Formula	Symmetry	Case	Method	Remark	Equilibrium activation energy of diffusion by Al vacancies, from its most stable site (Cu-rich) [eV]	Equilibrium activation energy of diffusion by Al vacancies, from its most stable site (Al-rich) [eV]
CuAl₂ intermetallic	I4/mcm, #140	dissolved Mn, chemical-potential range limited by precipitation of the pure elements or by vacancies forming spontaneously, without other compounds as competing phases	optB86b-vdW on r2SCAN geometries	the same calculation in r2SCAN missed its lab check; this route is in doubt	1.83	2.78